{"compound": "amorphous Al2O3 with 7.2 OH/nm²", "system": "reaction O-H* + MoCl5 → O-MoCl4* + HCl at a full inhibitor layer of (dimethylamino)trimethylsilane (bound by SiMe3(NMe2) + H* → SiC3H9* + C2H7N; 2.7 per nm²), less one molecule per cell,, 1.11 nm² slab cell, gas phase at 10 Pa", "method": "transition-state theory on rev-vdW-DF2//r2SCAN+rVV10", "remark": "not checked against measurements; one patch of a glass that a learned potential made; the slab has a lower form; with estimated vibrations", "log10 of the net rate per site in s⁻¹, ignoring competing reactions (250 °C)": 4.1, "log10 of the net rate per site in s⁻¹, ignoring competing reactions (400 °C)": 4.1, "log10 of the net rate per site in s⁻¹, ignoring competing reactions (550 °C)": 4.0}